LuNi4In intermetallic (F-43m); DFT (PBEsol); energy of formation -0.42 eV/atom
Nb8Ga intermetallic (Fmmm); DFT (PBEsol); energy of formation -0.05 eV/atom
Lu2IrNi3 intermetallic (R-3m); vdW-DF-cx; energy of formation -0.64 eV/atom
LaScRu (P4/nmm); hybrid DFT (HSE06); energy of formation -0.43 eV/atom